Simulation summary

With LAK with a full core hole on r²SCAN geometries, we obtain for an O atom (neighbours In at 2.05 Å (which has 5 O), In at 2.06 Å (5 O), In at 2.19 Å (6 O)) in InGaZnO4 in the amorphous phase (defect-free, quenched sample 4, 1 eV broadening, energy scale calibrated to ZnO's measured peak) (remark: not checked against measurements; a learned potential made the glass) an absolute height of the 1st of 4 peaks in the oxygen K-edge absorption spectrum of 0.89 Mb, an O K-edge absorption cross section at the 2nd of 4 peaks of 0.74 Mb, an oxygen K-edge X-ray absorption cross section at peak 3 of 4 of 0.58 Mb and a cross section at the 4th of 4 maxima in the O K-edge XANES of 0.40 Mb.